{"formula": "fourfold vacancy beside two Y in HfO2 at Δμ(O) = −4.15 eV", "xc": "HSE06", "trap depth of the first electron [eV]": 2.05, "structural relaxation energy associated with the first electron [eV]": 1.13}